Computed values

We ran rigid-ion Morse (force field) on SnTiBa2O6 (No. 225) (remark: doubtful) and found that its E_mix (ref. BaTiO3 and BaSnO3, both P4mm) is -4.993 meV/atom.